Computed values

Sn on Ga's site next to a vacancy of Ga in wurtzite GaN (space group P63mc) (charge +1, spin 3/2, about Cs symmetry, nucleus: N with 3 Ga at 1.93 to 1.94 Å, with the most spin, mean of 2 alike) was studied in r2SCAN on HSE06 geometries (remark: the ground state is unsure; in a test radical the isotropic part was over 25% off the all-electron value), where its isotropic ¹⁴N hyperfine coupling a equals 20.2 MHz and its axial ¹⁴N hyperfine coupling b (A∥ = a + 2b) equals 12.6 MHz.
Within ωB97X-D3(BJ), the gas-phase abstraction Mo((CH3)3CN)2(N(CH3)2)2 + OH → Mo((CH3)3CN)2(CH3NCH2)(N(CH3)2) + H2O is found to have a reaction entropy at 298 K and 1 bar of 14.7 J/(mol K) and a zero-point contribution to the reaction enthalpy of -3.6 kJ/mol.
Within r2SCAN ΔSCF, a Zn atom (with a share of the trapped electrons; neighbours O at 1.90, 1.96 and 2.10 Å; nearest metal In at 2.61 Å; 3.37 Å from the defect) at interstitial H (charge -1; as a hydroxyl; nearest metals Ga at 2.2 Å, Ga at 2.7 Å, Ga at 2.7 Å, Ga at 2.8 Å and In at 3.0 Å) in amorphous phase of In-Ga-Zn-O with 1:4:1 cation stoichiometry (remark: not checked against measurements; a learned potential made the glass; metals trap two of the electrons, and in HSE06 such forms are almost never as stable as charge +1; includes a lasting rearrangement of the glass; without the cell's charged background, about 0.2 eV higher per unit of positive charge) is found to have a core-level Zn 2p binding-energy shift (relative to its element's mean in the defect-free film) of -0.36 eV.
Within harmonic transition-state theory on rev-vdW-DF2, Mo(N(CH3)2)4(a) → Mo(N(CH3)2)3(a) + N(CH3)2(a) on Mo(321) at an Si precoverage of 5.4 nm⁻² (slab area 1.67 × 10⁻¹⁴ cm² per cell) (remark: this method missed its lab check on clean surfaces' barriers; the barrier may be too high, as the path starts above the reactants' lowest state; only an estimate, as no saddle converged; may be too fast, as any rise to the separated fragments isn't counted) is found to have a log10 of the forward rate constant in s⁻¹ (200 °C) of 5.4, a log10 of the forward rate constant in s⁻¹ (300 °C) of 6.8, a log10 of the forward rate constant in s⁻¹ (400 °C) of 7.8 and a log10 of the reaction probability per collision from the gas (300 °C) of -1.1.
the reaction Ni(CH2CHCH2)2* → Ni(CH2CHCH2)(CH2CCH2)* + H* on Ni-terminated δ-Ni2Si(100) (axes b < a < c) precovered with 13.4 Si per nm² (slab area 1.05 × 10⁻¹⁴ cm² per cell) was studied in harmonic transition-state theory on optB88-vdW//rev-vdW-DF2 (remark: the same calculation in rev-vdW-DF2 missed its lab check on clean surfaces' barriers; the surface itself rearranges; the barrier may be far too high, as the path may not begin at the reactant's lowest pose; DFT didn't follow the whole path; may be too fast, as any rise to the separated fragments isn't counted), where its log10 of the forward rate constant in s⁻¹ (200 °C) equals -1.7, its log10 of the forward rate constant in s⁻¹ (300 °C) equals 0.7 and its log10 of the forward rate constant in s⁻¹ (400 °C) equals 2.4.
Within r2SCAN+rVV10, a bilayer of HfSSe (Se-Hf-S from the bottom) on GaSe in AbbA CbA stacking (sites lettered from the bottom, anions in capitals, strained to a common lattice) (remark: not checked against measurements) is found to have an energy relative to AbbA BaC stacking of -9.51 meV per unit cell, an interlayer spacing between the facing atomic planes of 3.196 Å, an electrostatic potential step (vacuum above minus below) of 13.0 mV, an interlayer shear mode of rigid layers of 14.3 cm-1, an interlayer breathing mode of rigid layers of 26.1 cm-1 and an electron transfer from the lower layer to the upper of 1.12 ×10¹² cm⁻².
Within r2SCAN ΔSCF on HSE06 geometries, a Si atom (bonded to 1 H at 1.68 Å, 3 Si at 2.33 to 2.34 Å and 1 Ge at 2.57 Å; bonded to the added H; 7.8 Å into the Si0.75Ge0.25 from the other interface) at interstitial H (charge -1; 7.8 Å into the Si0.75Ge0.25 from the interface) in a stack of coherently strained Si0.75Ge0.25 on (001) silicon (remark: atoms' shifts narrowly missed their lab check; one small model of the interface; the frozen core made Si's shifts 12% too large in test molecules) is found to have a core-level Si 2p binding-energy shift (relative to the same atom without the defect) of -0.41 eV.
Within DD-r2SCAN, a pair made of a substitutional tin impurity and a substitutional gold impurity (Sn_Si–Au_Si) in silicon (net magnetization 2 μB (q = +1), 1 μB (q = 0)) (remark: the spin is unsure; such values missed their lab check) is found to have a vertical emission energy if radiative (electron capture at charge +1) of 0.69 eV, a vertical photoionization energy (electron release from charge 0) of 0.96 eV, a vertical emission energy if radiative (hole capture at charge 0) of 0.19 eV and a vertical photoionization energy (hole release from charge +1) of 0.46 eV.
the surface reaction cyclo[C(CHCH)CCCHCH]* → CHCHCCHCHCC* on a NiAl(100) surface terminated by Al was studied in r2SCAN+rVV10//rev-vdW-DF2 (remark: not checked against measurements), where its reaction energy (each species adsorbed separately) equals 0.19 eV.
Within optB88-vdW//rev-vdW-DF2, surface reaction SiH3N(CH3)2* → N(CH3)2* + SiH3* over Si-terminated tetragonal MoSi2(112) pre-covered by 5.6 I atoms per square nanometre (slab area 1.24 × 10⁻¹⁴ cm² per cell) (remark: the same calculation in rev-vdW-DF2 missed its lab check on clean surfaces' barriers; the surface itself rearranges; the layer rearranges into a higher form than its reference, and a lower one may exist; the search may have missed a lower arrangement of the layer) is found to have an activation barrier from the adsorbed reactant of 1.38 eV, an energy of the transition state relative to the gas-phase reactant of 0.98 eV and an energy of the transition state less that on the clean surface, both relative to the gas of 1.81 eV.
Within RPBE on rescaled PBEsol geometries, a free-standing [110] nanowire (d = 0.87 nm) of nickel (space group Fm-3m, no. 225) (14 atoms/cell) is found to have a density of states at the Fermi level of 1.89 states/(eV atom).
A pair made of an interstitial hydrogen atom and a carbon substitutional on boron (H_i–C_B) in boron nitride (space group F-43m, no. 216) (charge -2, C1 but nearly Cs symmetry, local vibrational mode: the 3rd highest of 3, a bend or wag of H across its bond to C) was studied in HSE06 at r2SCAN's lattice, where its harmonic wavenumber equals 1439 cm-1.
Within rev-vdW-DF2, the band of the Hf-O stretch of OH bonded to Hf (mixed with the motion of the slab's own bonds; Hf-O stretch of O bonded to Hf and Si; 2 modes per cell) at the reacting site after the step O-HfI3* + H2O → O-HfI2(OH)* + HI (earlier: HfI4 binds at O-H and loses I as HI) on α-cristobalite SiO2(101) with 4.9 single silanols per nm² (1.6 nm² cell) (remark: not checked against measurements; the product may have lower forms; less sure, as it couples to atoms that were held) is found to have an infrared intensity (per cell, field normal to the surface) of 7.2 km/mol.
A pair made of a nitrogen substitutional on oxygen and a nitrogen substitutional on oxygen (N_O–N_O) in rutile stannic oxide (charge +1, spin 1/2, about C1 symmetry, nucleus: N with 1 N at 1.42 Å and 2 Sn at 2.09 to 2.13 Å, part of the defect and with the most spin) was studied in DD-PBE0 on HSE06 geometries (remark: this charge is never the stable one), where its isotropic ¹⁴N hyperfine coupling a equals 33.5 MHz, its axial ¹⁴N hyperfine coupling b (A∥ = a + 2b) equals 34.1 MHz, its quadrupole coupling eQVzz/h of ¹⁴N equals -4.32 MHz and its net spin on the atom (in its Voronoi cell) equals 0.670 electrons.
A pair made of a magnesium vacancy defect and a lithium substitutional on magnesium (Vac_Mg–Li_Mg) in magnesia (charge 0, spin 1/2, about C2v symmetry, nucleus: O with 1 O at 1.33 Å, 1 Li at 2.07 Å and 2 Mg at 2.32 Å, with the most spin, mean of 2 alike) was studied in PBEsol on HSE06 geometries (remark: the sign means little, as η is near 1), where its quadrupole coupling eQVzz/h of ¹⁷O equals 14.0 MHz.
Within r2SCAN+rVV10, substitutional F at the S site in a freestanding 2H-WS2 monolayer under a compressive biaxial strain of 2% (remark: not checked against measurements) is found to have a formation energy when neutral (from F2 gas and α-S) of -0.38 eV.